Simulation summary

GGA-PBE run on monoclinic RuOs (space group C2/m, monoclinic) finished: mean Os–neighbor distance (12 nearest neighbors) = 2.706 Å, mean Ru–neighbor distance (12 nearest neighbors) = 2.708 Å